Computed values

BEEF-vdW predicts that YTaS4 (space group #10) has a formation energy from the elements of -1.42 eV per atom.
r2SCAN meta-GGA gives BaSrGa6Al2 (space group #99) (1 + 1 superlattice) a formation energy from the elements of -0.44 eV per atom.
DFT-LDA gives PtPdNiAl (space group #47) (remark: doubtful: it includes the strain energy of another functional's geometry) a formation energy from the elements of -0.63 eV per atom.
mBEEF gives NbMoAs4 (space group #10) (1 + 1 superlattice) (remark: doubtful: it includes the strain energy of another functional's geometry) a formation energy from the elements of -0.42 eV per atom.
r2SCAN meta-GGA predicts that Y2Pt2NiPdIn2 (space group #156) (2 + 2 superlattice) has a formation energy from the elements of -0.88 eV per atom.
PET-OMat-S (machine-learned potential) gives ScCo2Ga2 (space group #139) a formation energy from the elements of -0.31 eV per atom.
LAK predicts that Ir4In3Pb3 (space group #10) (1 + 1 superlattice) (remark: doubtful: it includes the strain energy of another functional's geometry) has a formation energy from the elements of 0.10 eV per atom.
r2SCAN meta-GGA predicts that Mo2CoNi (space group #25) has a formation energy from the elements of 0.09 eV per atom.
DFT (PBEsol) predicts that Cu3Au-type TiIr3 has a formation energy from the elements of -0.73 eV per atom.
As measured, RuO2 (P42/mnm) has a formation enthalpy of -305 kJ/mol (tetragonal, 298 K). DFT (PBEsol) gives rutile RuO2 a formation energy from the elements of -1.13 eV per atom.
DFT (PBEsol) predicts that Zr4Ta2BiSb (space group #123) (1 + 1 superlattice) has a formation energy from the elements of -0.28 eV per atom.
DFT (PBEsol) predicts that Hg2SnGeP4 (space group #82) has a formation energy from the elements of 0.01 eV per atom.